DFT results

When Y in place of Al at the 180° domain wall on (10-10) in wurtzite AlN (the zigzag inversion boundary IDB*, at +4% biaxial strain across the polar axis, charge 0, one defect per 94 Å² of wall) is calculated with r2SCAN+rVV10, the shortest bond of Y (at its best place at the wall) is 2.19 Å, the Bader charge of Y (at its best place at the wall) is 2.00 e, the shortest bond of Y (in its preferred domain) is 2.19 Å and the Bader charge of Y (in its preferred domain) is 2.00 e.
We ran r2SCAN+rVV10 on Y substituting for Hf paired with an O vacancy at the 180° domain wall on (010) in polar orthorhombic (Pca2₁) HfO2 (X_2^- mode changes sign across the DW, polar layers unshifted (locally Pbca), q = +1, pair at (0, 0, 0) and (0.25, -0.25, -0.25) in the nonpolar reference cell, O_3c site, 1 pair/53 Å² of DW) (remark: the defect changes its form as the wall passes) and found that its shortest bond of Y (at its best place at the wall) is 2.23 Å, its Bader charge of Y (at its best place at the wall) is 2.27 e, its shortest bond of Y (in its preferred domain) is 2.23 Å and its Bader charge of Y (in its preferred domain) is 2.27 e.
When Y substituting for Zr paired with an O vacancy at the 180° domain wall on (010) in polar orthorhombic (Pca2₁) ZrO2 (X_2^- mode changes sign across the DW, polar layers unshifted (locally Pbca), q = +1, pair at (0, 0, 0) and (-0.25, -0.25, -0.25) in the nonpolar reference cell, O_3c site, 1 pair/54 Å² of DW) is calculated with r2SCAN+rVV10, the shortest bond of Y (at its best place at the wall) is 2.23 Å, the Bader charge of Y (at its best place at the wall) is 2.27 e, the shortest bond of Y (in its preferred domain) is 2.24 Å and the Bader charge of Y (in its preferred domain) is 2.27 e.
We ran r2SCAN+rVV10 on Y impurity replacing Hf at the 180° DW on (010) in the polar o-phase (Pca2_1) of Hf0.5Zr0.5O2 (with the tetragonal pattern reversed and the polar layers in register, which is locally Pbca, cations ordered in planes that alternate along c, at +1% biaxial strain across the polar axis, charge -1, defect at (0, 0, 0) of the non-polar parent's cell, one defect per 53 Å² of wall) and found that its shortest bond of Y (at its best place at the wall) is 2.18 Å, its Bader charge of Y (at its best place at the wall) is 2.25 e, its shortest bond of Y (in its preferred domain) is 2.17 Å and its Bader charge of Y (in its preferred domain) is 2.25 e.